First-principles data

PET-OMat-S (machine-learned potential) gives CoAg2Cu in R3m a bulk modulus of 117 GPa. PBEsol gives trigonal HfTiNbN3(11-20) surface in P3m1, No. 156 (slab thickness = 9.3 Å) a surface energy of 2.70 J/m². HISS gives the (110) surface of MgZr2Ti in P4/mmm (8.5 Å film) a calculated band gap of 0.00 eV. HSE06 predicts that a neutral Ru vacancy in SrRuO3 in R-3c (30-atom cell) has a density of states within about 0.4 eV of the Fermi level of 0.067 states/eV per atom, a spin polarisation near the Fermi level of -90.14 %, a net spin moment of the cell of 14 μB and a largest spin moment on one atom of 1.664 μB. r2SCAN predicts that tetragonal YCuP in I41md, No. 109 has a lattice constant a of 3.924 Å, a lattice constant c of 13.65 Å, a density of 5.795 g/cm³, a mean distance to the nearest neighbour of 2.505 Å and a shortest distance between two atoms of 2.260 Å. LDA predicts that tetragonal SrMgPd2Ga in I-4m2, No. 119 (remark: doubtful: it includes the strain energy of another functional's geometry) has a formation energy of -0.63 eV per atom. r2SCAN+D3(BJ) predicts that neutral interstitial O (O_i) in monoclinic Hf3SnSe8 in P2/m, No. 10 (simulation box of 24 atoms) has a largest shift of a host atom of 1.073 Å. HSE06 gives a neutral Ti-site vacancy (V_Ti) (site 2 of 2) in hexagonal Ti4ZnInO2 in P-6m2, No. 187 (simulation box of 32 atoms) a density of states within about 0.4 eV of the Fermi level of 0.416 states/eV per atom.